| Crystal | Symmetry | Case | Functional | Remark | Surface energy per unit area [J m-2] |
|---|---|---|---|---|---|
| AlNbNi | F$\bar{4}$3m, cubic | (111) slab, spin polarisation off | DFT (r2SCAN) | may be polar | 2.26 |